DFT results

[r²SCAN+U+rVV10] CrRhBr6 [C2]: vibrational free energy at 50 K = 27 meV atom⁻¹, vibrational free energy at 100 K = 22 meV atom⁻¹, vibrational free energy at 200 K = 0.0 meV atom⁻¹, vibrational free energy at 298 K = -33 meV atom⁻¹, vibrational free energy at 600 K = -178 meV atom⁻¹, vibrational free energy at 1000 K = -430 meV atom⁻¹
[r²SCAN+rVV10] C14H24Cl12MnN8Nb6 [Fm-3m]: vibrational free energy at 50 K = 169 meV atom⁻¹, vibrational free energy at 100 K = 167 meV atom⁻¹, vibrational free energy at 200 K = 158 meV atom⁻¹, vibrational free energy at 298 K = 144 meV atom⁻¹, vibrational free energy at 600 K = 73 meV atom⁻¹, vibrational free energy at 1000 K = -64 meV atom⁻¹
[r2SCAN] RuO2F [Pnna]: vibrational free energy at 50 K = 68 meV atom⁻¹, vibrational free energy at 100 K = 66 meV atom⁻¹, vibrational free energy at 200 K = 57 meV atom⁻¹, vibrational free energy at 298 K = 41 meV atom⁻¹, vibrational free energy at 600 K = -45 meV atom⁻¹, vibrational free energy at 1000 K = -214 meV atom⁻¹
[r2SCAN] gahnite (ZnAl2O4): vibrational free energy at 50 K = 84 meV atom⁻¹, vibrational free energy at 100 K = 84 meV atom⁻¹, vibrational free energy at 200 K = 79 meV atom⁻¹, vibrational free energy at 298 K = 69 meV atom⁻¹, vibrational free energy at 600 K = 5 meV atom⁻¹, vibrational free energy at 1000 K = -133 meV atom⁻¹
[r2SCAN] ordered CoGa0.75Al0.25 [P4/mmm]: vibrational free energy at 50 K = 40 meV atom⁻¹, vibrational free energy at 100 K = 38 meV atom⁻¹, vibrational free energy at 200 K = 26 meV atom⁻¹, vibrational free energy at 298 K = 3 meV atom⁻¹, vibrational free energy at 600 K = -108 meV atom⁻¹, vibrational free energy at 1000 K = -314 meV atom⁻¹
[r2SCAN] ordered Cd0.75Zn0.25O [Pmn2_1]: vibrational free energy at 50 K = 49 meV atom⁻¹, vibrational free energy at 100 K = 46 meV atom⁻¹, vibrational free energy at 200 K = 30 meV atom⁻¹, vibrational free energy at 298 K = 6 meV atom⁻¹, vibrational free energy at 600 K = -107 meV atom⁻¹, vibrational free energy at 1000 K = -314 meV atom⁻¹
[r²SCAN+rVV10] SrAl2Se2S2 [Cccm]: vibrational free energy at 50 K = 40 meV atom⁻¹, vibrational free energy at 100 K = 37 meV atom⁻¹, vibrational free energy at 200 K = 20 meV atom⁻¹, vibrational free energy at 298 K = -7 meV atom⁻¹, vibrational free energy at 600 K = -130 meV atom⁻¹, vibrational free energy at 1000 K = -352 meV atom⁻¹
[r2SCAN] LiLa2NbO6 [P21/c]: vibrational free energy at 50 K = 58 meV atom⁻¹, vibrational free energy at 100 K = 56 meV atom⁻¹, vibrational free energy at 200 K = 45 meV atom⁻¹, vibrational free energy at 298 K = 26 meV atom⁻¹, vibrational free energy at 600 K = -71 meV atom⁻¹, vibrational free energy at 1000 K = -255 meV atom⁻¹
[r2SCAN] CaMg2Au [Cmcm]: vibrational free energy at 50 K = 28 meV atom⁻¹, vibrational free energy at 100 K = 23 meV atom⁻¹, vibrational free energy at 200 K = 2 meV atom⁻¹, vibrational free energy at 298 K = -31 meV atom⁻¹, vibrational free energy at 600 K = -174 meV atom⁻¹, vibrational free energy at 1000 K = -423 meV atom⁻¹
[r2SCAN] BaIr2In9 [P6/mmm]: vibrational free energy at 50 K = 18 meV atom⁻¹, vibrational free energy at 100 K = 10 meV atom⁻¹, vibrational free energy at 200 K = -20 meV atom⁻¹, vibrational free energy at 298 K = -62 meV atom⁻¹, vibrational free energy at 600 K = -235 meV atom⁻¹, vibrational free energy at 1000 K = -525 meV atom⁻¹
[r2SCAN] Cd3BeO4 [Pmn21]: vibrational free energy at 50 K = 62 meV atom⁻¹, vibrational free energy at 100 K = 59 meV atom⁻¹, vibrational free energy at 200 K = 46 meV atom⁻¹, vibrational free energy at 298 K = 25 meV atom⁻¹, vibrational free energy at 600 K = -74 meV atom⁻¹, vibrational free energy at 1000 K = -261 meV atom⁻¹
[r2SCAN] ZrS [P4/nmm]: vibrational free energy at 50 K = 37 meV atom⁻¹, vibrational free energy at 100 K = 33 meV atom⁻¹, vibrational free energy at 200 K = 17 meV atom⁻¹, vibrational free energy at 298 K = -9 meV atom⁻¹, vibrational free energy at 600 K = -133 meV atom⁻¹, vibrational free energy at 1000 K = -355 meV atom⁻¹